Computed values

[HSE06] (100)-oriented tetragonal Pt₇SnSb₂ surface [I4/mmm, no. 139], 7.9 Å film: electronic density of states near the Fermi level (within about 0.2 eV) = 0.328 states/eV per atom